Computed values

According to r²SCAN+rVV10, W11MoO36 (P1) has a calculated density of 7.32 g/cm3, an energy above the lowest-energy combination of other phases of 0 meV atom⁻¹ and an atomisation energy per atom of 6.50 eV atom⁻¹. At the DFT (r2SCAN) level, RhSr₂O₃ (No. 71) shows a calculated density of 6.02 g/cm3, an energy above the lowest-energy combination of other phases of 14 meV atom⁻¹ and an atomisation energy per atom of 5.20 eV atom⁻¹.